First-principles data

| formula | space group | method | result |
|---|---|---|---|
| C12H14N8S2 | C2/c | r2SCAN+rVV10 shifted to the HSE06 gap | refractive index extrapolated to infinite wavelength 1.80; clamped-ion dielectric permittivity ε(∞) 3.22; n at 589 nm 1.84; Δn (long-wavelength limit) 0.162; birefringence value (Δn) at λ = 589 nm 0.172; Abbe number V_d 28 |
| C5H4N4S | Ibam | HSE | calculated band gap 3.10 eV |